Calculations on Mo at the Σ7 (321)[-111] symmetric tilt grain boundary in fcc Rh (substituting for Rh, 3.7 solute atoms per nm²) with LAK + Landauer transport (remark: the same calculation in r2SCAN missed its lab check on pure metals' clean boundaries; the solute hardly binds there; the solute's site lies off the boundary plane; may not be converged) yield a solute-induced increase in specific grain boundary resistance of 0.153 fΩ m², a resistance-area product of 0.648 fΩ m², an average electron reflection coefficient of 60.1 % and a ballistic Landauer conductance per unit area of 0.9278 ×10¹⁵ S/m².

With r²SCAN + Landauer transport, we obtain for Ni at the Σ5 [001] symmetric tilt grain boundary with (210) boundary plane in fcc Al (interstitial segregant, 1.12 atoms/nm² of boundary) (remark: this method missed its lab check on pure metals' clean boundaries; may not be converged) a solute-induced increase in specific grain boundary resistance of 0.026 fΩ m², a resistance-area product of 0.463 fΩ m², an average electron reflection coefficient of 39.5 % and a ballistic Landauer conductance per unit area of 0.8543 ×10¹⁵ S/m².

Calculations on Ti substituting for Co at the Σ3 (112)[1-10] symmetric tilt grain boundary in fluorite CoSi2 (2.89 solute atoms per nm²) with LAK + Landauer transport (remark: the same calculation in r2SCAN missed its lab check on pure metals' clean boundaries; may not be converged) yield a solute-induced increase in specific grain boundary resistance of 0.18 fΩ m², a resistance-area product of 1.98 fΩ m², an average electron reflection coefficient of 61.5 % and a ballistic Landauer conductance per unit area of 0.3104 ×10¹⁵ S/m².

Calculations on the bcc W Σ3 (112)[1-10] coherent twin boundary with Mg at the boundary (replacing W, 1.36 solute atoms per nm²) with LAK + Landauer transport (remark: the same calculation in r2SCAN missed its lab check on pure metals' clean boundaries; the functionals differ widely on the added resistance; may not be converged) yield a solute-induced increase in specific grain boundary resistance of 0.33 fΩ m², a resistance-area product of 1.43 fΩ m², an average electron reflection coefficient of 51.2 % and a ballistic Landauer conductance per unit area of 0.3570 ×10¹⁵ S/m².

With PBEsol + Landauer transport, we obtain for the fcc Cu Σ11 (332)[1-10] symmetric tilt GB with Ru at the boundary (replacing Cu, 3.34 solute atoms per nm²) (remark: the same calculation in r2SCAN missed its lab check on pure metals' clean boundaries; may not be converged) a solute-induced increase in specific grain boundary resistance of 0.216 fΩ m², a resistance-area product of 0.398 fΩ m², an average electron reflection coefficient of 30.9 % and a ballistic Landauer conductance per unit area of 0.7758 ×10¹⁵ S/m².

With LAK + Landauer transport, we obtain for the Σ3 (111) symmetric tilt grain boundary about the [1-10] axis in CsCl-type NiAl, with Ti substituting for Ni (solute coverage 1.76 atoms/nm²) (remark: the same calculation in r2SCAN missed its lab check on pure metals' clean boundaries; may not be converged) a solute-induced increase in specific grain boundary resistance of 0.532 fΩ m², a resistance-area product of 1.25 fΩ m², an average electron reflection coefficient of 57.4 % and a ballistic Landauer conductance per unit area of 0.4593 ×10¹⁵ S/m².

With PBEsol + Landauer transport, we obtain for Sc at the Σ11(332)[1-10] STGB in bcc Mo (replacing Mo, 1.07 solute atoms per nm²) (remark: the same calculation in r2SCAN missed its lab check on pure metals' clean boundaries; may not be converged) a solute-induced increase in specific grain boundary resistance of -0.023 fΩ m², a resistance-area product of 0.862 fΩ m², an average electron reflection coefficient of 51.8 % and a ballistic Landauer conductance per unit area of 0.6010 ×10¹⁵ S/m².

Calculations on Cu substituting for Al at the Σ7 (321)[-111] symmetric tilt grain boundary in CsCl-type RuAl (1.0 solute atoms per nm²) with PBEsol + Landauer transport (remark: the same calculation in r2SCAN missed its lab check on pure metals' clean boundaries; may not be converged) yield a solute-induced increase in specific grain boundary resistance of -0.040 fΩ m², a resistance-area product of 1.03 fΩ m², an average electron reflection coefficient of 58.4 % and a ballistic Landauer conductance per unit area of 0.5682 ×10¹⁵ S/m².

With r²SCAN + Landauer transport, we obtain for the Sn-doped Σ9 (114)[1-10] symmetric tilt grain boundary in fcc Ir (replacing Ir, 0.8 solute atoms per nm²) (remark: this method missed its lab check on pure metals' clean boundaries; a lower structure may exist; may not be converged) a solute-induced increase in specific grain boundary resistance of -0.014 fΩ m², a resistance-area product of 0.536 fΩ m², an average electron reflection coefficient of 52.3 % and a ballistic Landauer conductance per unit area of 0.9750 ×10¹⁵ S/m².

Calculations on Ta substituting for Al at the Σ5 (310)[001] symmetric tilt grain boundary in θ-CuAl2 (solute coverage 2.2 atoms/nm²) with PBEsol + Landauer transport (remark: the same calculation in r2SCAN missed its lab check on pure metals' clean boundaries; may include another fault beside the boundary; may not be converged) yield a solute-induced increase in specific grain boundary resistance of 0.423 fΩ m², a resistance-area product of 0.870 fΩ m², an average electron reflection coefficient of 45.4 % and a ballistic Landauer conductance per unit area of 0.5218 ×10¹⁵ S/m².